First-principles data

Crystal & Case & Theory & Remark & Nearest-neighbor distance of Ru [Å] \\
\hline
Ru atom dissolved interstitially in amorphous ZnSnO$_{3}$ & charge state q = +4, lowest-energy site per supercell, averaged over supercells & DFT (r2SCAN) & this method missed its lab check; a learned potential made the glass; charge or spin leaves the guest in some cells & 1.87 \\
Ru atom dissolved interstitially in amorphous MgAl$_{2}$O$_{4}$ & charge state q = +1, lowest-energy site per supercell, averaged over supercells & DFT (r2SCAN) & this method missed its lab check; a learned potential made the glass & 2.21 \\
Ru atom dissolved interstitially in amorphous TeO$_{2}$ & charge state q = 0, lowest-energy site per supercell, averaged over supercells & DFT (r2SCAN) & this method missed its lab check; a learned potential made the glass & 2.04 \\